[DD-PBE0 on HSE06 geometries] alpha-quartz GeO2 (P3121), Y on Ge's site, charge 0, spin 1/2, about C1 symmetry, nucleus: Y with 6 O at 2.04 to 3.05 Å, part of the defect, 2.48 Å from the atom with the most spin (remark: a lower, rearranged state exists): site spin magnetisation (Voronoi-cell integration) = -0.006 electrons
[HSE06] ordered Hf0.5Zr0.5O2 (Pc, monoclinic), point defect Ta_Hf, polar orthorhombic phase, Hf and Zr in alternate (001) planes, charge -2, spin 1/2, about C1 symmetry, nucleus: Zr with 7 O at 2.04 to 2.25 Å, 3.4 Å from the atom with the most spin (remark: this charge is never the stable one): site spin magnetisation (Voronoi-cell integration) = 0.013 electrons, s contribution to the site's PAW-sphere spin magnetisation = 0.003 electrons, d-orbital spin population in the atom's PAW sphere = 0.010 electrons
[DD-PBE0 on HSE06 geometries] 4H-carborundum, vanadium substitutional on Si complexed with a C interstitial, 4H polytype, charge 0, spin 1/2, on the quasi-cubic site of Si, about Cs symmetry, nucleus: Si with 4 C at 1.85 to 1.89 Å, 3.33 Å from the atom with the most spin, mean of 2 alike: site spin magnetisation (Voronoi-cell integration) = 0.035 electrons
[DD-PBE0 on HSE06 geometries] zinc-blende Si0.5Ge0.5 (F-43m, cubic), point defect Y_Si, an ordered alloy, charge 0, spin 1/2, about Cs symmetry, nucleus: Si with 4 Ge at 2.38 to 2.41 Å, 5.28 Å from the atom with the most spin, mean of 2 alike (remark: sensitive to the k-mesh): site spin magnetisation (Voronoi-cell integration) = 0.007 electrons
[DD-PBE0 on HSE06 geometries] diamond cubic Si (Fd-3m), Sb on Si's site next to Te on Si's site, charge 0, spin 1/2, about C3v symmetry, nucleus: Si with 4 Si at 2.35 to 2.36 Å, 3.87 Å from the atom with the most spin, mean of 3 alike (remark: the cell is far too small for this state): site spin magnetisation (Voronoi-cell integration) = 0.011 electrons
[DD-PBE0 on HSE06 geometries] rock-salt magnesium monoxide, Ga_Mg–Sc_Mg complex, charge -1, spin 1/2, about C2v symmetry, nucleus: Sc with 6 O at 2.15 to 2.32 Å, part of the defect and with the most spin: site spin magnetisation (Voronoi-cell integration) = 0.688 electrons
[r2SCAN on HSE06 geometries] rutile titanium(IV) oxide (P42/mnm, tetragonal), point defect Ag_Ti, charge -2, spin 1/2, about C2h symmetry, nucleus: Ti with 6 O at 1.85 to 2.00 Å, 3.58 Å from the atom with the most spin, mean of 4 alike: site spin magnetisation (Voronoi-cell integration) = 0.007 electrons
[DD-PBE0 on HSE06 geometries] corundum (aluminum(III) oxide), Bi-for-Al substitution, charge -1, spin 1/2, about C3 symmetry, nucleus: Bi with 3 O at 2.14 Å, part of the defect and with the most spin: site spin magnetisation (Voronoi-cell integration) = 0.496 electrons
[r2SCAN on HSE06 geometries] baddeleyite-type hafnium(IV) oxide, point defect Ca_Hf, charge -1, spin 1/2, about C1 symmetry, nucleus: Hf with 7 O at 2.04 to 2.20 Å, 2.09 Å from the atom with the most spin (remark: this charge is never the stable one): site spin magnetisation (Voronoi-cell integration) = -0.017 electrons
[DD-PBE0 on HSE06 geometries] wurtzite GaN (P63mc), In on Ga's site next to Mn on Ga's site, charge -1, spin 5/2, about Cs symmetry, nucleus: Mn with 4 N at 2.06 to 2.07 Å, part of the defect and with the most spin: site spin magnetisation (Voronoi-cell integration) = 4.515 electrons
[DD-PBE0 on HSE06 geometries] quartz (silicon(IV) oxide) (P3221, trigonal), N_O–Na_i complex, charge +1, spin 1/2, about C1 symmetry, nucleus: Si with 3 O at 1.59 to 1.63 Å and 1 N at 1.72 Å, 1.72 Å from the atom with the most spin: site spin magnetisation (Voronoi-cell integration) = 0.006 electrons
[PBEsol on HSE06 geometries] zinc-blende indium monophosphide (F-43m, cubic), Cd_In–Cd_In complex, charge -1, spin 1/2, about C2v symmetry, nucleus: Cd with 4 P at 2.54 to 2.60 Å, part of the defect, 2.6 Å from the atom with the most spin, mean of 2 alike (remark: probably depends on the cell's size): site spin magnetisation (Voronoi-cell integration) = 0.023 electrons
[r2SCAN on HSE06 geometries] ZB gallium monoarsenide, Ga_As–S_As complex, charge +1, spin 1, about Cs symmetry, nucleus: Ga with 3 As at 2.44 to 2.47 Å and 1 Ga at 2.52 Å, 2.52 Å from the atom with the most spin (remark: the ground state is unsure): site spin magnetisation (Voronoi-cell integration) = 0.144 electrons
[r2SCAN on HSE06 geometries] beta-trisilicon tetranitride (P63/m, hexagonal), point defect Rh_i, charge +2, spin 1/2, about Ci symmetry, nucleus: Si with 4 N at 1.70 to 1.78 Å, 2.81 Å from the atom with the most spin, mean of 2 alike: site spin magnetisation (Voronoi-cell integration) = 0.000 electrons
[r2SCAN on HSE06 geometries] cubic diamond (carbon), B_C–S_C complex, charge 0, spin 1/2, about Cs symmetry, nucleus: C with 3 C at 1.50 to 1.55 Å and 1 S at 1.70 Å, 1.7 Å from the atom with the most spin, mean of 2 alike: site spin magnetisation (Voronoi-cell integration) = 0.095 electrons
[r2SCAN on HSE06 geometries] diamond-cubic germanium, Bi_Ge–P_Ge complex, at the measured lattice, charge +1, spin 1/2, about Cs symmetry, nucleus: P with 3 Ge at 2.37 to 2.38 Å and 1 Bi at 2.76 Å, part of the defect and with the most spin (remark: this charge is never the stable one): site spin magnetisation (Voronoi-cell integration) = 0.231 electrons
[PBEsol on HSE06 geometries] monoclinic zirconium(IV) oxide (P21/c, monoclinic), point defect Ir_Zr, charge +1, spin 1, about C1 symmetry, nucleus: Zr with 7 O at 2.04 to 2.27 Å, 3.21 Å from the atom with the most spin (remark: the ground state is unsure): site spin magnetisation (Voronoi-cell integration) = 0.006 electrons
[PBEsol on HSE06 geometries] hexagonal lanthanum sesquioxide, N_O–Si_La complex, charge -1, spin 1/2, on the O site with 4 La at a mean 2.39 Å, about C1 symmetry, nucleus: La with 7 O at 2.41 to 2.94 Å, with the most spin (remark: this charge is never the stable one; the cell is far too small for this state): site spin magnetisation (Voronoi-cell integration) = 0.122 electrons
[HSE06] tetragonal strontium titanium trioxide (I4/mcm, tetragonal), Al_Ti–F_O complex, charge +1, spin 1/2, on the O site with 4 Sr and 2 Ti at a mean 2.49 Å, about C1 symmetry, nucleus: Sr with 11 O at 2.68 to 2.82 Å and 1 F at 2.94 Å, 2.72 Å from the atom with the most spin (remark: some of the distortion may be the host's own): site spin magnetisation (Voronoi-cell integration) = -0.005 electrons, s contribution to the site's PAW-sphere spin magnetisation = -0.003 electrons, d-orbital spin population in the atom's PAW sphere = -0.003 electrons
[DD-PBE0 on HSE06 geometries] cubic gallium monophosphide, point defect Sb_Ga, charge -1, spin 1/2, about C3v symmetry, nucleus: P with 3 Ga at 2.32 to 2.35 Å and 1 Sb at 2.59 Å, 2.59 Å from the atom with the most spin, mean of 3 alike: site spin magnetisation (Voronoi-cell integration) = 0.056 electrons
[HSE06] 2H-aluminium nitride, point defect Mo_Al, charge +2, spin 1/2, about Cs symmetry, nucleus: Mo with 4 N at 1.88 to 1.95 Å, part of the defect and with the most spin: site spin magnetisation (Voronoi-cell integration) = 0.762 electrons, s contribution to the site's PAW-sphere spin magnetisation = 0.004 electrons, N_p↑ − N_p↓ in the atom's PAW sphere = -0.003 electrons, d-orbital spin population in the atom's PAW sphere = 0.700 electrons
[HSE06] bixbyite In2O3 (Ia-3), Bi on In's site, charge +1, spin 1/2, on the In site with 6 O at a mean 2.19 Å, about C2 symmetry, nucleus: In with 6 O at 2.12 to 2.26 Å, 3.42 Å from the atom with the most spin, mean of 2 alike: site spin magnetisation (Voronoi-cell integration) = -0.001 electrons, s contribution to the site's PAW-sphere spin magnetisation = -0.001 electrons, N_p↑ − N_p↓ in the atom's PAW sphere = -0.002 electrons
[HSE06] zircon (ZrSiO4), P_Si–V_O complex, charge 0, spin 1/2, about Cs symmetry, nucleus: Si with 4 O at 1.62 to 1.63 Å, 7.3 Å from the atom with the most spin: site spin magnetisation (Voronoi-cell integration) = 0.002 electrons, s contribution to the site's PAW-sphere spin magnetisation = 0.001 electrons, N_p↑ − N_p↓ in the atom's PAW sphere = 0.001 electrons
[r2SCAN on HSE06 geometries] cubic Y2O3 (Ia-3), Cl on O's site, charge 0, spin 1/2, about C1 symmetry, nucleus: Y with 6 O at 2.23 to 2.37 Å, 3.54 Å from the atom with the most spin: site spin magnetisation (Voronoi-cell integration) = 0.137 electrons